GaN, complex of a Li atom occupying a Ga lattice site and a Ge atom occupying a Ga lattice site, total magnetization (μB): 2 for q = +1, 1 for q = 0 by DFT (r2SCAN) (remark: one charge would lose its carrier to a band; from an extrapolated curve; such values missed their lab check) => Franck–Condon relaxation energy in charge state +1 after a vertical transition from charge state 0 0.23 eV, Huang–Rhys factor S for relaxation in charge state +1 from the geometry of charge state 0 5.8
corundum (Al2O3), N atom occupying an O lattice site, total magnetization (μB): 0 for q = +1, 1 for q = 0 by HISS (remark: the spin is unsure; a lower electronic state was found; such values missed their lab check) => Franck–Condon relaxation energy in charge state +1 after a vertical transition from charge state 0 2.24 eV, Franck–Condon relaxation energy in charge state 0 after a vertical transition from charge state +1 5.73 eV
beta-Si3N4, Tc atom occupying a Si lattice site, total magnetic moment 1 μB for q = -2 and 0 μB for q = -3, metastable configuration at q = -2 by HISS (remark: one charge is never the lowest (negative U); such values missed their lab check) => Franck–Condon relaxation energy in charge state -2 after a vertical transition from charge state -3 0.78 eV, Huang–Rhys factor S for relaxation in charge state -2 from the geometry of charge state -3 15, effective phonon frequency ħΩ for charge state -2 in the -2/-3 configuration coordinate diagram 43 meV, Franck–Condon relaxation energy in charge state -3 after a vertical transition from charge state -2 0.76 eV, Huang–Rhys factor S for relaxation in charge state -3 from the geometry of charge state -2 14, effective phonon frequency ħΩ for charge state -3 in the -2/-3 configuration coordinate diagram 44 meV
GaP, Pt atom occupying a Ga lattice site, total magnetization (μB): 1 for q = -2, 0 for q = -3 by DFT (r2SCAN) (remark: such values missed their lab check) => Franck–Condon relaxation energy in charge state -2 after a vertical transition from charge state -3 0.17 eV, Huang–Rhys factor S for relaxation in charge state -2 from the geometry of charge state -3 9.9, effective phonon frequency ħΩ for charge state -2 in the -2/-3 configuration coordinate diagram 15 meV, Franck–Condon relaxation energy in charge state -3 after a vertical transition from charge state -2 0.15 eV, Huang–Rhys factor S for relaxation in charge state -3 from the geometry of charge state -2 9.4, effective phonon frequency ħΩ for charge state -3 in the -2/-3 configuration coordinate diagram 14 meV
Si, complex of a Bi substitutional and a Bi substitutional, total magnetization (μB): 1 for q = +1, 0 for q = 0 by DD-r2SCAN (remark: one charge is never the lowest (negative U); it has rearranged away from the named sites; the pair isn't bound at some charges; from an extrapolated curve; such values missed their lab check) => Franck–Condon relaxation energy in charge state 0 after a vertical transition from charge state +1 0.28 eV
InP, Rh atom occupying an In lattice site, total magnetization (μB): 2 for q = 0, 3 for q = -1 by DD-r2SCAN (remark: the spin is unsure; such values missed their lab check) => Franck–Condon relaxation energy in charge state 0 after a vertical transition from charge state -1 0.17 eV, Huang–Rhys factor S for relaxation in charge state 0 from the geometry of charge state -1 11, effective phonon frequency ħΩ for charge state 0 in the 0/-1 configuration coordinate diagram 15 meV, Franck–Condon relaxation energy in charge state -1 after a vertical transition from charge state 0 0.18 eV, Huang–Rhys factor S for relaxation in charge state -1 from the geometry of charge state 0 11, effective phonon frequency ħΩ for charge state -1 in the 0/-1 configuration coordinate diagram 15 meV
bixbyite In2O3 (Ia-3, no. 206), complex of a H interstitial and a Mo atom occupying an In lattice site, In site, CN = 6 (O), d_avg = 2.19 Å, M = 1 μB (q = +3), 2 μB (q = +2) by DFT (r2SCAN) (remark: the pair isn't bound at some charges; from an extrapolated curve; such values missed their lab check) => Franck–Condon relaxation energy in charge state +2 after a vertical transition from charge state +3 0.75 eV, Huang–Rhys factor S for relaxation in charge state +2 from the geometry of charge state +3 16
monoclinic HfO2 (P21/c, no. 14), complex of a vacancy on the O sublattice and a S atom occupying an O lattice site, at O sites with 3 Hf neighbors (average 2.08 Å) and 3 Hf neighbors (average 2.08 Å), spin moment 1 μB in the +3 charge state and 0 μB in the +2 charge state, with the +3 charge state in a metastable structure by HISS (remark: it has rearranged away from the named sites; one charge is never the lowest (negative U); such values missed their lab check) => Franck–Condon relaxation energy in charge state +3 after a vertical transition from charge state +2 1.14 eV, Huang–Rhys factor S for relaxation in charge state +3 from the geometry of charge state +2 36, effective phonon frequency ħΩ for charge state +3 in the +3/+2 configuration coordinate diagram 26 meV, Franck–Condon relaxation energy in charge state +2 after a vertical transition from charge state +3 1.33 eV, Huang–Rhys factor S for relaxation in charge state +2 from the geometry of charge state +3 40, effective phonon frequency ħΩ for charge state +2 in the +3/+2 configuration coordinate diagram 28 meV
ZnO, complex of a vacancy on the O sublattice and a Mg atom occupying a Zn lattice site, total magnetization (μB): 1 for q = +1, 0 for q = 0 by hybrid DFT (HSE06) (remark: one charge is never the lowest (negative U); the pair isn't bound at some charges; such values missed their lab check) => Franck–Condon relaxation energy in charge state +1 after a vertical transition from charge state 0 1.09 eV, Huang–Rhys factor S for relaxation in charge state +1 from the geometry of charge state 0 60, effective phonon frequency ħΩ for charge state +1 in the +1/0 configuration coordinate diagram 15 meV, Franck–Condon relaxation energy in charge state 0 after a vertical transition from charge state +1 1.07 eV, Huang–Rhys factor S for relaxation in charge state 0 from the geometry of charge state +1 44, effective phonon frequency ħΩ for charge state 0 in the +1/0 configuration coordinate diagram 21 meV
MgO (Fm-3m), interstitial O, net spin 1 μB at charge -1 and 0 μB at charge -2 by hybrid DFT (HSE06) (remark: one charge is never the lowest (negative U); such values missed their lab check) => Franck–Condon relaxation energy in charge state -1 after a vertical transition from charge state -2 2.37 eV, Franck–Condon relaxation energy in charge state -2 after a vertical transition from charge state -1 2.73 eV
α-quartz SiO2, complex of a H interstitial and a vacancy on the Si sublattice, total magnetic moment 1 μB for q = -2 and 0 μB for q = -3, metastable configuration at q = -2 by hybrid DFT (HSE06) (remark: one charge is never the lowest (negative U); an unsure charge correction; such values missed their lab check) => Franck–Condon relaxation energy in charge state -2 after a vertical transition from charge state -3 1.20 eV, Huang–Rhys factor S for relaxation in charge state -2 from the geometry of charge state -3 26, effective phonon frequency ħΩ for charge state -2 in the -2/-3 configuration coordinate diagram 38 meV, Franck–Condon relaxation energy in charge state -3 after a vertical transition from charge state -2 1.41 eV, Huang–Rhys factor S for relaxation in charge state -3 from the geometry of charge state -2 29, effective phonon frequency ħΩ for charge state -3 in the -2/-3 configuration coordinate diagram 42 meV
monoclinic ZrO2 (P21/c), Tc on Zr's site, net spin 2 μB at charge -3 and 1 μB at charge -4, in a metastable form at charge -3 by HISS (remark: one charge is never the lowest (negative U); such values missed their lab check) => Franck–Condon relaxation energy in charge state -3 after a vertical transition from charge state -4 1.57 eV, Franck–Condon relaxation energy in charge state -4 after a vertical transition from charge state -3 0.88 eV
2H-WSe2, Cl atom occupying a Se lattice site, total magnetization (μB): 0 for q = +1, 1 for q = 0 by hybrid DFT (HSE06) (remark: from an extrapolated curve; such values missed their lab check) => Franck–Condon relaxation energy in charge state 0 after a vertical transition from charge state +1 0.21 eV, Huang–Rhys factor S for relaxation in charge state 0 from the geometry of charge state +1 14
monoclinic ZnGaInO4 (P2/m, no. 10), complex of a F interstitial and an Al atom occupying a Ga lattice site, no cation disorder, net spin moment per supercell 2 μB in charge state +1 and 1 μB in charge state 0 by DFT (r2SCAN) (remark: the same atoms are lower as another defect; one charge would lose its carrier to a band; from an extrapolated curve; such values missed their lab check) => Franck–Condon relaxation energy in charge state +1 after a vertical transition from charge state 0 0.31 eV, Huang–Rhys factor S for relaxation in charge state +1 from the geometry of charge state 0 6.3
ordered Hf0.5Zr0.5O2 (Pc, no. 7), Ge atom occupying a Hf lattice site, total magnetization (μB): 0 for q = 0, 1 for q = -1 by HISS (remark: one charge is never the lowest (negative U); such values missed their lab check) => Franck–Condon relaxation energy in charge state 0 after a vertical transition from charge state -1 2.12 eV
cubic C (Fd-3m, no. 227), Au substitutional, total magnetization (μB): 3 for q = 0, 2 for q = -1 by HISS (remark: such values missed their lab check) => Franck–Condon relaxation energy in charge state 0 after a vertical transition from charge state -1 0.22 eV, Huang–Rhys factor S for relaxation in charge state 0 from the geometry of charge state -1 7.4, effective phonon frequency ħΩ for charge state 0 in the 0/-1 configuration coordinate diagram 30 meV, Franck–Condon relaxation energy in charge state -1 after a vertical transition from charge state 0 0.17 eV, Huang–Rhys factor S for relaxation in charge state -1 from the geometry of charge state 0 5.9, effective phonon frequency ħΩ for charge state -1 in the 0/-1 configuration coordinate diagram 28 meV
4H-SiC (P63mc, no. 186), complex of interstitial C and a Mg atom occupying a Si lattice site, quasi-cubic (k) Si site, total magnetic moment 1 μB for q = +1 and 0 μB for q = 0, metastable configuration for q = +1 by DFT (r2SCAN) (remark: one charge would lose its carrier to a band; such values missed their lab check) => Franck–Condon relaxation energy in charge state +1 after a vertical transition from charge state 0 0.17 eV, Huang–Rhys factor S for relaxation in charge state +1 from the geometry of charge state 0 2.6, effective phonon frequency ħΩ for charge state +1 in the +1/0 configuration coordinate diagram 42 meV, Franck–Condon relaxation energy in charge state 0 after a vertical transition from charge state +1 0.24 eV, Huang–Rhys factor S for relaxation in charge state 0 from the geometry of charge state +1 3.6, effective phonon frequency ħΩ for charge state 0 in the +1/0 configuration coordinate diagram 54 meV
beta-Ga2O3 (C2/m), Ca on Ga's site next to a vacancy of Ga, on the Ga site with 4 O neighbours at a mean 1.84 Å and the Ga site with 6 O neighbours at a mean 2.00 Å, net spin 2 μB at charge 0 and 1 μB at charge -1 by DD-r2SCAN (remark: the same atoms are lower as another defect; such values missed their lab check) => Franck–Condon relaxation energy in charge state 0 after a vertical transition from charge state -1 1.30 eV, Huang–Rhys factor S for relaxation in charge state 0 from the geometry of charge state -1 34, effective phonon frequency ħΩ for charge state 0 in the 0/-1 configuration coordinate diagram 33 meV, Franck–Condon relaxation energy in charge state -1 after a vertical transition from charge state 0 1.41 eV, Huang–Rhys factor S for relaxation in charge state -1 from the geometry of charge state 0 34, effective phonon frequency ħΩ for charge state -1 in the 0/-1 configuration coordinate diagram 36 meV
tetragonal ZrSiO4 (I41/amd, no. 141), vacancy on the Zr sublattice, total magnetization (μB): 1 for q = -3, 0 for q = -4 by DD-r2SCAN (remark: one charge is never the lowest (negative U); such values missed their lab check) => Franck–Condon relaxation energy in charge state -3 after a vertical transition from charge state -4 1.33 eV, Huang–Rhys factor S for relaxation in charge state -3 from the geometry of charge state -4 26, effective phonon frequency ħΩ for charge state -3 in the -3/-4 configuration coordinate diagram 45 meV, Franck–Condon relaxation energy in charge state -4 after a vertical transition from charge state -3 1.65 eV, Huang–Rhys factor S for relaxation in charge state -4 from the geometry of charge state -3 28, effective phonon frequency ħΩ for charge state -4 in the -3/-4 configuration coordinate diagram 54 meV
quartz-type GeO2, Hf atom occupying a Ge lattice site, total magnetization (μB): 1 for q = +1, 0 for q = 0 by DD-r2SCAN (remark: such values missed their lab check) => Franck–Condon relaxation energy in charge state +1 after a vertical transition from charge state 0 1.32 eV, Huang–Rhys factor S for relaxation in charge state +1 from the geometry of charge state 0 42, effective phonon frequency ħΩ for charge state +1 in the +1/0 configuration coordinate diagram 26 meV, Franck–Condon relaxation energy in charge state 0 after a vertical transition from charge state +1 1.60 eV, Huang–Rhys factor S for relaxation in charge state 0 from the geometry of charge state +1 41, effective phonon frequency ħΩ for charge state 0 in the +1/0 configuration coordinate diagram 35 meV
cubic Sc2O3 (Ia-3, no. 206), H interstitial, total magnetization (μB): 1 for q = 0, 0 for q = -1 by HISS (remark: one charge is never the lowest (negative U); such values missed their lab check) => Franck–Condon relaxation energy in charge state 0 after a vertical transition from charge state -1 1.68 eV, Huang–Rhys factor S for relaxation in charge state 0 from the geometry of charge state -1 35, effective phonon frequency ħΩ for charge state 0 in the 0/-1 configuration coordinate diagram 45 meV, Franck–Condon relaxation energy in charge state -1 after a vertical transition from charge state 0 1.81 eV, Huang–Rhys factor S for relaxation in charge state -1 from the geometry of charge state 0 36, effective phonon frequency ħΩ for charge state -1 in the 0/-1 configuration coordinate diagram 47 meV
rutile SnO2 (P42/mnm, no. 136), vacancy on the O sublattice, total magnetization (μB): 0 for q = +2, 1 for q = +1 by hybrid DFT (HSE06) (remark: such values missed their lab check) => Franck–Condon relaxation energy in charge state +2 after a vertical transition from charge state +1 0.91 eV, Huang–Rhys factor S for relaxation in charge state +2 from the geometry of charge state +1 30, effective phonon frequency ħΩ for charge state +2 in the +2/+1 configuration coordinate diagram 24 meV, effective phonon frequency ħΩ for charge state +1 in the +2/+1 configuration coordinate diagram 21 meV, PL FWHM (0 K, hole capture, initial charge +1) 0.47 eV
AlN, Mn atom occupying an Al lattice site, total magnetization (μB): 3 for q = +1, 4 for q = 0 by DFT (r2SCAN) (remark: such values missed their lab check) => Franck–Condon relaxation energy in charge state +1 after a vertical transition from charge state 0 0.70 eV, Huang–Rhys factor S for relaxation in charge state +1 from the geometry of charge state 0 9.1, effective phonon frequency ħΩ for charge state +1 in the +1/0 configuration coordinate diagram 68 meV, Franck–Condon relaxation energy in charge state 0 after a vertical transition from charge state +1 0.78 eV, Huang–Rhys factor S for relaxation in charge state 0 from the geometry of charge state +1 10, effective phonon frequency ħΩ for charge state 0 in the +1/0 configuration coordinate diagram 69 meV
GaAs, complex of a vacancy on the As sublattice and a Se atom occupying an As lattice site, total magnetization (μB): 0 for q = 0, 1 for q = -1 by DD-r2SCAN (remark: one charge is never the lowest (negative U); the same atoms are lower as another defect; it has rearranged away from the named sites; such values missed their lab check) => Franck–Condon relaxation energy in charge state -1 after a vertical transition from charge state 0 0.87 eV